Simulation summary

Ta4 V1 W1 (Pmmm, #47), (2,2) superlattice by r²SCAN => mean distance from W to its 8 nearest neighbours 2.783 Å